First-principles data

Crystal & Symmetry & System & Method & Result & experiment \\
\hline
Mn2Ni3Ga & I4/mmm & (118)-oriented surface & r²SCAN & surface energy per unit area 1.91 J/m² & - \\
Ag2HgSnTeS3 & Cm & - & r2SCAN+rVV10 & modulus of elasticity in shear 13 GPa; modulus of elasticity in tension 35 GPa & - \\
TiSi35C36 & P3m1 & - & HSE06+D3 & mass density 3.33 g/cm^3; decomposition energy (negative if stable) 40 meV per atom & - \\
Sr4La5In5Ta2O24 & P1 & - & r²SCAN & net magnetization 0.00 Bohr magnetons per atom & - \\
Mg2CoAl3O8 & R-3m & - & HSE & computed bandgap 4.70 eV & - \\
Rh3Pd5Zn6Te & Pmm2 & - & r²SCAN & net magnetization 0.00 Bohr magnetons per atom & - \\
Hg3CdZn4Se8 & P-4 & - & r2SCAN+rVV10 & mass density 6.58 g/cm^3; decomposition energy (negative if stable) 14 meV per atom; energy of cohesion 2.58 eV per atom & - \\
CaC2 & R-3m & - & r2SCAN+rVV10 & heat of formation 0.16 eV per atom & CaC2 (C11, I4/mmm): formation enthalpy = -59.8 kJ/mol (298 K) \\